Relaxed structures from a DFT study of interstitial H near the interface of orthorhombic HfO2(100) on amorphous Al2O3

They can include metastable forms and reference structures, such as a clean host or a free molecule. Learned potentials proposed many of the starting structures, and made any amorphous part.

A periodic cell (Al54HHf50O181, charge -1), relaxed in r2SCAN:
286
Lattice="11.2608 0 0 0.0512 11.2991 0 0 0 24.4026" pbc="T T T"
O 7.088 3.952 0.031
O 6.167 1.591 0.087
O 3.607 8.156 0.112
O 7.475 8.684 0.127
O 4.491 10.738 0.094
O 1.379 3.409 0.157
O 4.666 4.47 0.233
O 8.585 6.102 0.16
O 10.051 10.052 0.371
O 8.954 2.177 0.507
O 11.085 6.461 0.53
O 1.818 10.959 0.535
Hf 6.403 11.062 0.945
Hf 1.898 1.669 1.127
Hf 8.825 4.239 1.142
Hf 4.127 6.374 1.059
Hf 11.06 8.334 1.22
Hf 1.067 5.067 1.421
Hf 5.517 3.031 1.461
Hf 7.52 7.192 1.508
Hf 3.25 9.698 1.464
Hf 9.842 0.621 1.552
O 3.763 1.801 1.81
O 8.151 10.893 1.964
O 10.599 4.021 2.072
O 1.548 8.54 2.064
O 5.907 6.13 2.221
O 9.43 7.897 2.404
O 0.437 1.139 2.489
O 7.302 3.396 2.545
O 2.81 5.616 2.519
O 5.099 10.167 2.453
O 6.05 1.199 2.676
O 3.867 7.953 2.713
O 1.633 3.376 2.761
O 8.344 5.641 2.781
O 10.563 10.215 2.83
O 0.406 6.341 3.127
O 7.097 8.498 3.119
O 2.662 10.866 3.142
O 9.378 1.743 3.229
O 4.883 3.907 3.236
Hf 4.343 0.629 3.713
Hf 8.795 9.616 3.695
Hf 11.118 2.876 3.771
Hf 2.125 7.393 3.78
Hf 6.585 5.1 3.857
Hf 7.532 1.827 4.073
Hf 3.067 4.06 4.112
Hf 9.858 6.327 4.074
Hf 5.322 8.609 4.087
Hf 0.815 10.847 4.1
O 3.159 1.99 4.616
O 0.942 8.802 4.636
O 7.69 11.052 4.609
O 9.962 4.292 4.66
O 5.43 6.56 4.693
O 0.146 1.281 5.12
O 2.408 5.806 5.118
O 9.184 8.067 5.07
O 4.673 10.352 5.09
O 6.908 3.523 5.178
O 5.772 1.29 5.334
O 3.545 8.083 5.349
O 1.305 3.526 5.379
O 8.066 5.794 5.362
O 10.318 10.324 5.393
O 8.781 2.006 5.836
O 11.067 6.528 5.82
O 6.588 8.806 5.806
O 2.066 11.034 5.843
O 4.308 4.262 5.85
Hf 1.942 1.777 6.397
Hf 8.719 4.059 6.414
Hf 4.205 6.33 6.396
Hf 10.956 8.589 6.382
Hf 6.483 10.855 6.366
Hf 9.935 0.604 6.72
Hf 5.471 2.849 6.744
Hf 0.96 5.103 6.728
Hf 7.739 7.373 6.708
Hf 3.244 9.645 6.731
O 6.049 6.205 7.249
O 3.768 1.661 7.276
O 10.541 3.922 7.292
O 1.527 8.514 7.26
O 8.275 10.754 7.287
O 0.472 1.088 7.723
O 2.74 5.622 7.702
O 9.508 7.895 7.74
O 5.043 10.152 7.739
O 7.249 3.386 7.757
O 6.138 1.124 7.988
O 1.626 3.347 8.029
O 8.424 5.625 7.973
O 3.895 7.898 7.955
O 10.587 10.137 7.977
O 0.396 6.204 8.447
O 7.165 8.453 8.442
O 9.392 1.721 8.492
O 4.891 3.917 8.495
O 2.691 10.711 8.52
Hf 4.399 0.545 9.019
Hf 6.599 5.117 9.007
Hf 2.12 7.334 8.984
Hf 11.108 2.82 9.067
Hf 8.81 9.663 9.065
Hf 0.797 10.737 9.265
Hf 7.584 1.83 9.408
Hf 3.086 3.964 9.397
Hf 9.866 6.354 9.351
Hf 5.377 8.51 9.365
O 5.341 6.487 9.816
O 0.827 8.664 9.809
O 3.162 1.886 9.909
O 7.668 11.108 9.936
O 10.037 4.316 9.98
O 2.422 5.708 10.233
O 0.221 1.175 10.303
O 6.978 3.567 10.348
O 9.266 8.077 10.393
O 4.772 10.237 10.381
O 8.026 5.85 10.52
O 3.476 8.05 10.619
O 10.23 10.384 10.584
O 5.712 1.34 10.659
O 1.335 3.419 10.709
O 6.757 8.852 10.991
O 8.85 2.019 11.15
O 4.365 4.266 11.189
O 11.063 6.557 11.192
O 1.748 10.631 11.171
Hf 1.992 1.342 11.54
Hf 8.603 4.145 11.63
Hf 4.073 6.3 11.614
Hf 11.046 8.721 11.608
Hf 6.459 10.822 11.67
H 3.62 0.201 11.91
Hf 0.819 4.989 11.876
Hf 7.858 7.396 11.938
Hf 10.005 0.618 12.121
Hf 3.35 9.618 12.055
Hf 5.32 2.756 12.174
O 5.886 6.81 12.328
O 10.407 4.062 12.634
O 8.367 10.671 12.638
O 3.364 2.218 12.705
O 2.362 5.895 12.724
O 1.454 8.487 12.8
O 0.454 1.599 12.907
O 7.1 3.396 12.943
O 8.323 5.691 13.078
O 9.658 8.069 13.082
O 10.987 10.303 13.132
O 6.064 0.953 13.162
O 5.224 9.777 13.186
O 3.8 7.704 13.406
Al 5.614 7.825 13.848
O 7.388 8.245 13.808
O 9.414 1.932 13.898
Al 10.955 2.933 13.923
O 1.338 3.905 13.906
O 2.816 10.406 13.898
Al 2.097 7.153 14.02
Al 8.679 9.519 14.007
Al 2.886 2.999 14.177
O 4.448 3.835 14.159
Al 1.151 9.872 14.178
Al 7.907 2.716 14.333
O 0.303 6.358 14.456
Al 7.665 5.729 14.711
Al 10.133 7.345 14.7
Al 6.364 0.338 14.775
O 5.935 6.114 14.795
Al 4.186 9.929 14.968
Al 4.484 5.212 15.193
O 7.769 10.542 15.212
O 1.557 8.401 15.292
O 8.054 4.129 15.402
Al 0.937 4.96 15.393
O 2.75 5.821 15.362
O 9.996 9.03 15.387
O 6.958 1.816 15.46
O 2.34 2.145 15.521
O 5.243 8.515 15.467
O 10.758 3.841 15.58
O 0.76 10.964 15.617
O 8.895 6.58 15.718
O 4.994 0.002 15.772
Al 1.658 0.932 16.468
O 3.22 9.927 16.504
Al 9.329 3.985 16.639
Al 10.973 9.939 16.57
O 4.437 4.895 16.944
Al 2.201 8.629 16.931
Al 8.182 10.28 16.905
Al 6.094 8.126 16.961
Al 7.278 1.988 17.153
O 1.148 5.223 17.214
O 9.026 2.328 17.258
O 7.829 8.612 17.294
Al 2.906 5.661 17.438
O 6.628 6.449 17.423
O 9.775 10.875 17.432
Al 4.333 10.98 17.454
Al 8.527 6.873 17.625
O 7.259 0.298 17.726
O 0.472 1.419 17.719
O 2.793 0.679 17.823
O 3.078 7.378 17.761
O 0.721 9.169 17.81
O 6.407 3.204 17.919
Al 5.921 4.852 17.897
O 5.325 9.395 17.895
O 8.946 5.071 17.979
Al 10.073 1.218 18.17
O 10.283 7.153 18.234
Al 0.205 5.849 18.581
O 5.029 0.279 18.998
Al 1.642 1.113 19.137
O 3.087 5.351 19.275
Al 11.297 8.333 19.287
Al 6.871 0.104 19.442
O 1.198 6.994 19.485
Al 4.97 9.226 19.579
O 10.132 2.111 19.746
O 1.652 2.862 19.719
O 5.821 4.95 19.66
O 7.943 6.807 19.719
Al 3.04 7.238 19.733
O 10.794 4.74 19.774
O 3.193 9.201 19.816
Al 8.986 5.141 19.946
O 4.957 7.486 19.855
O 0.522 11.174 19.949
O 8.709 0.173 20.031
O 9.779 8.89 20.126
Al 3.028 3.893 20.216
O 6.752 1.628 20.35
O 4.417 2.841 20.289
O 8.072 3.699 20.305
Al 6.269 6.467 20.329
O 6.4 9.976 20.34
Al 4.43 1.092 20.427
Al 0.062 3.2 20.391
Al 6.23 3.381 20.431
O 2.743 0.581 20.494
Al 8.543 1.972 20.621
Al 10.206 10.576 20.646
Al 2.04 10.237 20.729
O 0.813 8.937 20.964
Al 8.862 7.688 21.133
O 9.267 5.983 21.568
O 3.017 7.168 21.79
O 2.508 4.293 21.918
O 4.987 0.318 21.952
O 7.708 8.703 22.041
O 0.202 2.753 22.099
O 6.379 6.253 22.066
Al 6.311 10.272 22.088
O 6.164 3.519 22.253
O 8.685 2.067 22.392
O 0.461 6.332 22.432
Al 0.279 8.09 22.394
O 2.761 10.092 22.407
O 10.264 10.565 22.398
O 5.268 8.884 22.543
Al 2.124 5.893 22.635
Al 3.568 8.542 22.791
Al 1.778 2.982 22.893
O 9.829 7.981 22.89
Al 3.64 0.159 23.103
Al 6.552 7.77 23.108
Al 7.218 2.489 23.348
Al 10.014 5.993 23.288
O 2.724 1.614 23.392
Al 10.134 2.468 23.409
Al 6.01 4.974 23.386
Al 8.815 9.571 23.396
O 7.409 10.858 23.381
O 9.998 4.219 23.771
O 0.826 8.911 23.819
Al 0.274 10.659 23.796
O 11.121 1.115 24.218
O 5.881 6.671 24.321
O 2.418 5.832 24.361

A periodic cell (Al54HHf50O181, charge -1), relaxed in r2SCAN:
286
Lattice="11.2608 0 0 0.0512 11.2991 0 0 0 24.4026" pbc="T T T"
O 7.085 3.942 0.01
O 6.168 1.583 0.078
O 1.365 3.406 0.149
O 3.602 8.145 0.114
O 7.463 8.686 0.139
O 4.493 10.725 0.108
O 4.662 4.463 0.228
O 8.576 6.099 0.15
O 10.054 10.04 0.381
O 8.98 2.178 0.528
O 11.082 6.45 0.525
O 1.832 10.957 0.52
Hf 6.407 11.054 0.944
Hf 1.896 1.67 1.121
Hf 8.821 4.232 1.131
Hf 4.123 6.365 1.056
Hf 11.059 8.319 1.217
Hf 5.516 3.024 1.45
Hf 1.063 5.061 1.413
Hf 7.515 7.184 1.502
Hf 3.251 9.689 1.468
Hf 9.846 0.612 1.55
O 3.763 1.796 1.803
O 8.152 10.89 1.967
O 10.594 4.028 2.073
O 1.542 8.545 2.067
O 5.903 6.121 2.213
O 9.427 7.887 2.399
O 0.437 1.129 2.481
O 7.299 3.39 2.533
O 2.806 5.609 2.515
O 5.1 10.16 2.458
O 6.05 1.192 2.668
O 1.631 3.368 2.749
O 3.862 7.946 2.708
O 8.342 5.634 2.772
O 10.555 10.209 2.843
O 0.406 6.346 3.119
O 7.095 8.493 3.106
O 2.661 10.864 3.136
O 9.381 1.74 3.227
O 4.882 3.899 3.225
Hf 4.341 0.629 3.705
Hf 8.787 9.607 3.688
Hf 11.116 2.869 3.762
Hf 6.582 5.093 3.843
Hf 2.121 7.393 3.776
Hf 7.536 1.819 4.061
Hf 3.066 4.058 4.099
Hf 9.858 6.322 4.061
Hf 5.319 8.613 4.074
Hf 0.814 10.841 4.098
O 3.155 1.991 4.602
O 0.951 8.799 4.648
O 7.702 11.052 4.609
O 9.966 4.288 4.654
O 5.433 6.561 4.677
O 0.145 1.277 5.111
O 2.406 5.804 5.112
O 9.187 8.061 5.06
O 4.669 10.354 5.083
O 6.913 3.514 5.164
O 5.774 1.285 5.324
O 8.067 5.783 5.34
O 3.546 8.08 5.342
O 1.302 3.529 5.37
O 10.328 10.315 5.413
O 8.786 1.998 5.831
O 4.313 4.266 5.831
O 11.069 6.529 5.813
O 6.597 8.813 5.77
O 2.071 11.04 5.825
Hf 1.934 1.776 6.381
Hf 8.718 4.053 6.393
Hf 4.218 6.33 6.378
Hf 10.957 8.588 6.396
Hf 6.49 10.852 6.359
Hf 9.924 0.584 6.729
Hf 5.478 2.852 6.722
Hf 0.971 5.114 6.711
Hf 7.744 7.374 6.669
Hf 3.247 9.652 6.713
O 6.059 6.193 7.217
O 3.765 1.692 7.25
O 10.541 3.952 7.285
O 1.526 8.525 7.281
O 8.275 10.739 7.298
O 0.462 1.092 7.712
O 7.25 3.391 7.742
O 2.751 5.626 7.691
O 9.497 7.892 7.725
O 5.041 10.157 7.717
O 8.43 5.623 7.948
O 3.906 7.905 7.945
O 6.136 1.133 7.979
O 1.617 3.357 8.011
O 10.593 10.131 8.027
O 0.411 6.242 8.442
O 7.136 8.446 8.359
O 9.379 1.755 8.469
O 4.905 3.937 8.473
O 2.683 10.747 8.465
Hf 4.38 0.57 8.992
Hf 11.079 2.834 9.021
Hf 6.615 5.13 8.982
Hf 2.139 7.345 8.98
Hf 8.752 9.624 9.105
Hf 3.104 3.985 9.343
Hf 9.869 6.337 9.32
Hf 0.823 10.751 9.28
Hf 7.579 1.858 9.395
Hf 5.382 8.53 9.352
O 5.354 6.485 9.787
O 3.179 1.942 9.89
O 0.965 8.753 9.912
O 7.716 11.164 9.928
O 10.031 4.318 9.975
O 2.441 5.707 10.217
O 0.184 1.177 10.278
O 6.975 3.586 10.342
O 4.759 10.297 10.334
O 9.352 8.048 10.364
O 8.039 5.865 10.504
O 5.703 1.343 10.641
O 3.513 8.003 10.587
O 10.262 10.368 10.625
O 1.3 3.45 10.672
O 6.982 8.896 10.785
O 8.853 2.03 11.154
O 4.33 4.216 11.195
O 11.096 6.567 11.183
O 2.124 10.887 11.155
Hf 1.879 1.55 11.481
Hf 8.596 4.152 11.63
Hf 4.097 6.247 11.599
Hf 11.039 8.708 11.635
Hf 6.499 10.812 11.63
Hf 0.804 5.009 11.874
Hf 7.868 7.406 11.923
Hf 3.382 9.464 12.049
Hf 9.978 0.603 12.143
Hf 5.335 2.712 12.175
O 5.926 6.811 12.266
O 10.403 4.085 12.641
O 5.282 9.435 12.591
O 3.394 1.969 12.72
O 2.356 5.868 12.711
O 8.397 10.653 12.674
O 1.519 8.491 12.774
O 0.41 1.636 12.896
O 7.093 3.394 12.935
O 6.072 0.934 13.136
O 8.329 5.701 13.065
O 9.649 8.083 13.09
O 11.131 10.325 13.081
O 3.809 7.607 13.364
Al 5.583 7.839 13.803
O 7.358 8.25 13.814
O 9.398 1.934 13.906
Al 10.924 2.948 13.933
O 1.356 3.854 13.907
O 2.999 10.361 13.9
Al 2.12 7.13 14.021
O 4.404 3.788 14.099
Al 8.604 9.526 14.083
Al 2.886 2.883 14.158
Al 1.273 9.902 14.169
Al 7.877 2.69 14.333
H 5.533 10.355 14.254
O 0.314 6.366 14.45
Al 7.648 5.729 14.692
O 5.909 6.086 14.74
Al 10.132 7.351 14.697
Al 6.233 0.316 14.847
Al 4.468 5.17 15.152
Al 4.254 10.088 15.2
O 2.746 5.801 15.344
O 1.629 8.415 15.269
O 7.77 10.587 15.282
O 8.035 4.129 15.38
Al 0.951 4.949 15.381
O 9.994 9.039 15.372
O 6.915 1.818 15.456
O 2.355 2.086 15.534
O 5.158 8.489 15.47
O 10.747 3.858 15.575
O 0.797 10.961 15.611
O 8.882 6.586 15.701
O 4.953 0.24 16.091
Al 1.677 0.913 16.529
Al 10.962 9.961 16.548
Al 9.301 3.986 16.624
O 3.171 10.014 16.62
O 4.432 4.872 16.912
Al 2.201 8.64 16.934
Al 6.056 8.132 16.96
Al 8.152 10.295 16.961
Al 7.228 1.973 17.153
O 8.989 2.331 17.238
O 1.151 5.226 17.202
O 7.805 8.611 17.293
Al 2.912 5.662 17.422
O 6.603 6.449 17.399
O 9.767 10.878 17.444
Al 8.505 6.877 17.609
Al 4.28 11.053 17.618
O 0.449 1.414 17.731
O 3.084 7.382 17.747
O 7.254 0.313 17.804
O 0.698 9.162 17.785
O 2.768 0.755 17.939
Al 5.909 4.849 17.883
O 5.315 9.406 17.912
O 6.388 3.194 17.958
O 8.909 5.073 17.963
Al 10.045 1.236 18.153
O 10.266 7.147 18.226
Al 0.203 5.855 18.565
O 4.997 0.215 19.153
Al 1.586 1.14 19.202
O 3.084 5.357 19.261
Al 11.281 8.336 19.274
Al 6.87 0.104 19.513
O 1.195 7.004 19.465
O 5.801 4.963 19.647
Al 4.973 9.257 19.602
O 10.113 2.121 19.737
O 1.617 2.891 19.733
O 7.925 6.811 19.712
Al 3.038 7.251 19.722
O 10.771 4.756 19.754
O 3.183 9.222 19.818
Al 8.965 5.153 19.928
O 4.943 7.505 19.862
O 0.501 11.169 19.969
O 8.697 0.175 20.086
O 9.768 8.888 20.124
Al 3.012 3.904 20.21
O 4.396 2.844 20.285
O 8.061 3.708 20.303
Al 6.25 6.476 20.324
O 6.744 1.637 20.389
Al 0.026 3.225 20.397
Al 6.216 3.386 20.399
O 6.431 9.949 20.378
Al 4.38 1.108 20.513
O 2.689 0.612 20.58
Al 8.534 1.982 20.633
Al 2.024 10.237 20.748
Al 10.191 10.569 20.661
O 0.803 8.929 20.963
Al 8.851 7.684 21.127
O 9.259 5.983 21.558
O 3.009 7.163 21.786
O 2.501 4.29 21.917
O 4.974 0.315 22.002
O 0.183 2.755 22.097
O 6.366 6.253 22.06
O 7.715 8.685 22.063
Al 6.3 10.27 22.116
O 6.133 3.529 22.232
O 8.672 2.076 22.404
O 0.456 6.322 22.425
Al 0.276 8.082 22.394
O 2.754 10.073 22.42
O 10.259 10.546 22.411
Al 2.119 5.888 22.631
O 5.264 8.876 22.555
Al 3.565 8.528 22.794
Al 1.765 2.977 22.885
O 9.833 7.968 22.902
Al 3.61 0.142 23.136
Al 6.549 7.761 23.11
Al 7.176 2.492 23.31
Al 10.006 5.991 23.28
O 2.721 1.619 23.401
Al 10.126 2.465 23.419
Al 6.001 4.973 23.375
Al 8.816 9.557 23.403
O 7.413 10.852 23.391
O 9.993 4.219 23.766
O 0.827 8.899 23.822
Al 0.274 10.646 23.798
O 11.123 1.102 24.21
O 5.877 6.662 24.318
O 2.414 5.826 24.357

A periodic cell (Al54HHf50O181, charge -1), relaxed in r2SCAN:
286
Lattice="11.2608 0 0 0.0512 11.2991 0 0 0 24.4026" pbc="T T T"
O 7.101 3.943 0.006
O 6.177 1.583 0.076
O 3.618 8.148 0.111
O 7.485 8.674 0.122
O 4.505 10.729 0.092
O 1.393 3.403 0.151
O 4.677 4.46 0.224
O 8.596 6.095 0.155
O 10.066 10.042 0.37
O 8.985 2.17 0.517
O 11.097 6.455 0.527
O 1.836 10.95 0.532
Hf 6.417 11.054 0.941
Hf 1.908 1.662 1.121
Hf 8.833 4.226 1.135
Hf 4.138 6.363 1.052
Hf 11.073 8.325 1.22
Hf 1.075 5.059 1.415
Hf 5.525 3.021 1.451
Hf 7.534 7.185 1.502
Hf 3.264 9.689 1.464
Hf 9.86 0.608 1.551
O 3.773 1.788 1.806
O 8.163 10.886 1.966
O 10.609 4.017 2.07
O 1.559 8.535 2.068
O 5.918 6.124 2.21
O 9.439 7.887 2.4
O 0.453 1.126 2.487
O 7.31 3.384 2.527
O 2.818 5.609 2.514
O 5.112 10.157 2.453
O 6.059 1.187 2.67
O 3.877 7.945 2.716
O 1.644 3.365 2.755
O 8.354 5.631 2.777
O 10.575 10.202 2.838
O 0.415 6.337 3.127
O 7.108 8.486 3.122
O 2.677 10.852 3.146
O 9.394 1.733 3.226
O 4.89 3.901 3.222
Hf 4.356 0.614 3.714
Hf 8.806 9.601 3.699
Hf 11.129 2.866 3.768
Hf 6.591 5.09 3.845
Hf 2.138 7.381 3.78
Hf 7.548 1.805 4.062
Hf 3.076 4.05 4.106
Hf 9.866 6.316 4.073
Hf 5.332 8.596 4.088
Hf 0.831 10.832 4.106
O 3.176 1.981 4.616
O 7.705 11.034 4.617
O 9.972 4.283 4.653
O 5.435 6.548 4.685
O 0.964 8.786 4.651
O 0.163 1.267 5.116
O 2.416 5.793 5.117
O 9.197 8.055 5.073
O 4.686 10.337 5.101
O 6.921 3.502 5.15
O 5.788 1.265 5.331
O 1.313 3.518 5.375
O 8.067 5.784 5.357
O 3.558 8.066 5.365
O 10.34 10.306 5.407
O 8.803 1.99 5.823
O 4.324 4.256 5.834
O 11.076 6.516 5.827
O 6.596 8.793 5.811
O 2.083 11.017 5.848
Hf 1.955 1.765 6.397
Hf 8.719 4.045 6.396
Hf 4.216 6.316 6.397
Hf 10.983 8.571 6.392
Hf 6.486 10.835 6.379
Hf 9.947 0.587 6.717
Hf 5.48 2.829 6.721
Hf 0.978 5.095 6.73
Hf 7.744 7.365 6.709
Hf 3.256 9.627 6.751
O 6.057 6.207 7.241
O 3.78 1.654 7.278
O 10.542 3.928 7.287
O 1.538 8.496 7.301
O 8.292 10.727 7.288
O 0.479 1.077 7.719
O 7.252 3.364 7.715
O 2.751 5.613 7.702
O 9.516 7.89 7.747
O 5.056 10.131 7.772
O 6.141 1.104 7.996
O 1.625 3.336 8.01
O 8.433 5.609 7.961
O 3.898 7.88 7.994
O 10.627 10.121 8.002
O 4.914 3.916 8.448
O 9.381 1.721 8.474
O 0.408 6.213 8.47
O 7.163 8.423 8.458
O 2.705 10.705 8.505
Hf 4.401 0.53 9.042
Hf 11.088 2.822 9.023
Hf 6.61 5.1 8.99
Hf 2.151 7.294 9.029
Hf 8.833 9.638 9.053
Hf 9.855 6.339 9.345
Hf 0.841 10.727 9.288
Hf 7.575 1.813 9.4
Hf 3.138 3.924 9.37
Hf 5.375 8.448 9.425
O 5.349 6.424 9.839
O 3.148 1.874 9.882
O 0.953 8.716 9.918
O 7.704 11.08 9.94
O 10.052 4.316 9.986
O 2.454 5.64 10.242
O 0.162 1.151 10.277
O 7.047 3.562 10.28
O 9.265 8.072 10.399
O 8.032 5.847 10.518
O 4.713 10.237 10.475
O 10.28 10.35 10.596
O 5.706 1.294 10.692
O 1.286 3.41 10.667
O 3.525 7.928 10.693
O 6.754 8.816 10.986
O 4.367 4.115 11.126
O 8.84 2 11.153
O 11.038 6.571 11.18
O 2.088 10.835 11.181
Hf 1.845 1.519 11.487
Hf 8.574 4.125 11.622
Hf 11.016 8.697 11.635
Hf 6.499 10.781 11.64
Hf 4.071 6.077 11.731
Hf 0.763 4.988 11.847
Hf 7.854 7.369 11.949
Hf 9.964 0.603 12.13
Hf 3.371 9.444 12.077
O 5.87 6.795 12.334
Hf 5.274 2.662 12.387
O 10.371 4.072 12.637
O 8.417 10.608 12.629
O 3.297 2.045 12.699
O 2.207 6.014 12.665
O 1.493 8.54 12.778
O 0.391 1.611 12.902
O 7.101 3.374 12.955
O 6.18 0.82 13.148
O 8.301 5.68 13.078
O 9.669 8.06 13.129
O 5.186 9.696 13.131
O 11.047 10.317 13.102
O 3.787 7.622 13.504
O 4.144 4.419 13.674
O 1.341 3.901 13.846
Al 5.62 7.822 13.845
O 7.385 8.243 13.802
O 9.408 1.928 13.906
Al 10.941 2.949 13.917
O 2.885 10.435 13.858
Al 2.032 7.172 14.039
Al 8.665 9.502 14.032
Al 3.005 3.047 14.129
Al 1.205 9.956 14.154
H 4.898 2.431 14.277
Al 7.925 2.733 14.352
O 0.287 6.372 14.502
Al 7.681 5.75 14.725
Al 6.392 0.363 14.814
O 5.966 6.147 14.82
Al 10.153 7.385 14.762
Al 4.21 9.93 14.97
Al 4.417 5.386 15.099
O 7.772 10.533 15.227
O 1.513 8.473 15.275
O 8.065 4.151 15.411
Al 0.951 4.937 15.379
O 2.675 5.889 15.386
O 9.997 9.084 15.409
O 7.032 1.806 15.494
O 5.281 8.536 15.463
O 2.386 2.34 15.557
O 10.763 3.835 15.566
O 0.814 11.058 15.594
O 8.897 6.608 15.738
O 5.011 -0.001 15.775
Al 1.7 1.063 16.439
O 3.24 9.912 16.494
Al 11.031 10.004 16.546
Al 9.345 4.005 16.64
O 4.429 4.911 16.835
Al 2.202 8.632 16.918
Al 8.231 10.286 16.912
Al 6.122 8.141 16.959
Al 7.301 1.995 17.186
O 1.137 5.188 17.22
O 9.043 2.361 17.278
O 7.852 8.626 17.318
Al 2.892 5.651 17.409
O 6.628 6.461 17.429
O 9.82 10.918 17.425
Al 4.343 10.976 17.448
O 7.298 0.298 17.741
O 0.507 1.482 17.706
Al 8.532 6.883 17.654
O 3.069 7.37 17.743
O 2.814 0.703 17.786
Al 5.892 4.86 17.848
O 0.733 9.188 17.797
O 6.39 3.21 17.908
O 5.334 9.393 17.892
O 8.963 5.081 17.984
Al 10.114 1.256 18.151
O 10.3 7.154 18.232
Al 0.209 5.839 18.582
O 5.043 0.273 18.988
Al 1.668 1.114 19.121
O 3.105 5.338 19.242
Al 0.049 8.335 19.273
Al 6.885 0.088 19.447
O 1.208 6.989 19.479
O 5.822 4.953 19.624
Al 4.972 9.221 19.573
O 1.662 2.854 19.726
O 7.956 6.808 19.708
Al 3.047 7.232 19.712
O 10.139 2.09 19.752
O 10.802 4.728 19.778
O 4.957 7.481 19.846
O 3.196 9.195 19.799
Al 8.996 5.132 19.945
O 0.537 11.176 19.928
O 8.697 0.153 20.079
O 9.793 8.889 20.119
Al 3.036 3.891 20.205
O 6.75 1.626 20.335
O 4.423 2.839 20.27
O 8.079 3.688 20.291
Al 6.274 6.463 20.306
O 6.398 9.964 20.339
Al 4.453 1.09 20.42
Al 0.07 3.186 20.393
Al 6.233 3.384 20.394
O 2.766 0.57 20.471
Al 8.545 1.957 20.624
Al 10.22 10.575 20.643
Al 2.052 10.235 20.718
O 0.823 8.939 20.956
Al 8.874 7.686 21.127
O 9.271 5.978 21.563
O 3.024 7.165 21.784
O 2.517 4.291 21.908
O 5.003 0.316 21.951
O 6.388 6.249 22.046
O 7.719 8.7 22.036
O 0.21 2.742 22.099
Al 6.323 10.262 22.087
O 6.159 3.521 22.226
O 8.685 2.067 22.394
O 0.469 6.329 22.426
Al 0.29 8.088 22.386
O 2.775 10.089 22.398
O 10.287 10.559 22.396
O 5.277 8.877 22.542
Al 2.132 5.89 22.629
Al 3.576 8.536 22.788
Al 1.789 2.977 22.886
O 9.841 7.977 22.882
Al 3.655 0.153 23.101
Al 6.562 7.761 23.097
Al 7.201 2.488 23.318
Al 10.024 5.986 23.283
O 2.737 1.608 23.383
Al 10.142 2.459 23.412
Al 6.018 4.97 23.369
Al 8.829 9.563 23.392
O 7.422 10.85 23.38
O 10.011 4.213 23.766
O 0.841 8.9 23.816
Al 0.291 10.649 23.793
O 11.138 1.104 24.216
O 5.889 6.659 24.306
O 2.428 5.824 24.355
